{"compound": "clean AlSb(110)", "system": "neutral Ga atom on Al's site, 1.61 nm² cell", "method": "r2SCAN+rVV10", "remark": "this method missed its lab check", "segregation energy from the sixth atomic layer to the top atomic layer, negative if favourable [eV]": -0.16, "6th-to-2nd-layer segregation energy, negative when segregation is favoured [eV]": 0.03, "segregation energy from the 6th to the 3rd atomic layer, negative if favorable [eV]": -0.01, "segregation energy from the sixth to the fourth atomic layer, negative if favourable [eV]": 0.00}
{"compound": "AlAs(110) surface without adsorbates", "system": "neutral B atom on Al's site, 1.36 nm² cell", "method": "RPBE//r2SCAN+rVV10", "remark": "r2SCAN+rVV10 missed its lab check", "segregation energy from the sixth atomic layer to the top atomic layer, negative if favourable [eV]": -0.26, "6th-to-2nd-layer segregation energy, negative when segregation is favoured [eV]": -0.02, "segregation energy from the 6th to the 3rd atomic layer, negative if favorable [eV]": -0.07, "segregation energy from the sixth to the fourth atomic layer, negative if favourable [eV]": -0.02}